formula & space group & system & functional & remark & surface energy [J/m2] \\
\hline
RhKCs2Cl6 & Fm-3m & (110) surface plane, film thickness 11.2 Å & r2SCAN+SOC & doubtful: it includes the strain energy of another functional's geometry & 0.24 \\